Calculated properties

DFT-r2SCAN run on LaBiAl2O6 in Pmc21 finished: net magnetic moment = 0.00 μB per atom